Calculated properties

We ran r²SCAN on cubic Sr2InTaO6 (Fm-3m) and found that its frequency of the uppermost O NQR line is 0.438 MHz. When YCu2Si2 (P4/nmm) is calculated with r²SCAN, the density of states at the Fermi level is 0.32 per eV per atom. When orthorhombic V4CrRu3 (Pmmm) is calculated with r²SCAN, the net magnetic moment μ is 0.2 μB/atom. We ran r²SCAN on monoclinic La3Cu2Sn4 (C2/m) and found that its electron occupation of the 5s subshell per tin atom is 1.3, its barycentre of the filled part of the Sn 5s band referenced to the Fermi energy is -7.68 eV, its electron occupation of the 5p subshell per tin atom is 3.0 and its barycentre of the filled part of the Sn 5p band referenced to the Fermi energy is -2.40 eV.